Simulation summary

r²SCAN gives InGaTe$_{2}$ (space group R$\bar{3}$m) a density of states N(E) averaged over approximately E$_{F}$ ± 0.4 eV of 0.411 states/eV per atom.